When a (021)-oriented surface of monoclinic La6N5 in C2/m, No. 12 is calculated with r²SCAN, the E_vac − E_F is 2.58 eV.

We ran r2SCAN+rVV10 on tetragonal Bi5AuBa8 in I-4, No. 82 and found that its formation energy is -1.15 eV atom⁻¹.

We ran HSE on trigonal CdGe2I6 in P-31m, No. 162 and found that its m*_DOS,h (HSE06) is 0.81 m_e, its valence band complexity factor N_v*K* from HSE06 is 1.0, its hole mass m_h along the lowest-mass direction with the HSE06 hybrid functional is 0.59 m_e, its HSE06-calculated hole mass m_h along the highest-mass direction is 1.03 m_e, its min[E_VB1(k) − E_VB2(k)] for the top two valence bands near the VBM (HSE06) is 0.29 eV and its assured N_v*K* for holes (HSE06) is 1.0.

We ran r2SCAN+rVV10 on a (111)-oriented surface of orthorhombic BiHg3Cs in Cmcm, No. 63 and found that its surface energy γ is 0.40 J/m^2.